Calculated properties

Task: estimate the HSE06 at r2SCAN's lattice result for Mg on Ga's site next to interstitial F in wurtzite GaN [P63mc] (charge 0, Cs symmetry).
Answer: bond length r(F–N) in the defect centre 1.451 Å and bond length r(Mg–F) in the defect centre 1.863 Å

Task: estimate the r2SCAN+rVV10 result for an F atom (bonded to N; one of 3 alike) of intact adsorbed NF3 on clean Co(0001) (coverage 1.19 per nm²) (remark: at best metastable, as a reacted form is lower).
Answer: F–N bond length 1.40 Å and height above the topmost non-hydrogen atom of the adsorbate-free surface 2.8 Å